- SrMg2GeSi (I4mm): r²SCAN distance between the nearest germanium and silicon atoms 2.51 Å, distance between the nearest magnesium and silicon atoms 2.73 Å, distance between the nearest strontium and germanium atoms 3.42 Å
- rhombohedral MnLi2GeBr6 (R3): HSE06 maximum absolute local magnetic moment on Mn (atomic-sphere integration) 4.54 μ_B
- orthorhombic Pt10YBa (Pmmm): r²SCAN minimum Pt–Pt interatomic distance 2.65 Å, distance between the nearest yttrium and platinum atoms 3.02 Å, distance between the nearest barium and platinum atoms 3.20 Å
- Sc2RuPdC (P4/mmm): r²SCAN main component Vzz of the EFG tensor at C -2.67 ×10²¹ V/m², C-site field-gradient asymmetry parameter 0.00
- tetragonal Sn2Mg4Ba (P42/mnm): r²SCAN distance between the nearest magnesium and tin atoms 2.99 Å, distance between the nearest barium and tin atoms 3.64 Å
- tetragonal Co2HoGe2 (I4/mmm): r²SCAN CIE L* 71, CIELAB a* 3, b* coordinate in CIELAB colour space -1, chroma C* 3
- triclinic C17H14CoN2O4 (P-1): r2SCAN+rVV10 me* 2.50 m0
- hexagonal RhBa3N3 (P63/m): r²SCAN magnetization M 0.08 μB per atom
- tetragonal Ga2Ca5Ge (I4/mcm): r²SCAN mass density 3.03 g/cm^3
- tetragonal Sc4Ca2P3O2 (I4/mmm): r²SCAN wavelength at the reflectance minimum 570 nm, reflectance R(λ_dip) 17 %
- tetragonal NbFr2OCl5 (I4mm): HSE06 calculated band-gap energy 3.35 eV
- Ca2InNbO6 (P21/c): r²SCAN formation energy relative to the convex hull 0.0 meV atom⁻¹, cohesive energy 5.91 eV per atom, mass density 5.11 g/cm^3
- monoclinic vanadyl phosphate (VO(PO4)) (C2/m): r2SCAN+rVV10 (remark: elastically unstable) elastic constant C11 75.9 GPa, elastic constant C12 34.6 GPa, elastic constant C13 59.3 GPa, elastic constant C22 303 GPa, elastic constant C23 72.2 GPa, elastic constant C33 281 GPa
- GdMg2Ag (Fm-3m): r²SCAN 5d-projected local density of states at the Fermi level per eV per gadolinium atom 1.00, 4f-projected local density of states at the Fermi level per eV per gadolinium atom 0.021, 4d-projected local density of states at the Fermi level per eV per silver atom 0.058
- hexagonal CoSc6Sb2 (P-62m): r²SCAN ρλ along the worst axis 52.5 ×10⁻¹⁶ Ω m², current spin polarisation P 47 %
- trigonal HgGeAsBr (P3m1): r²SCAN r²SCAN energy gap without spin-orbit interaction 1.41 eV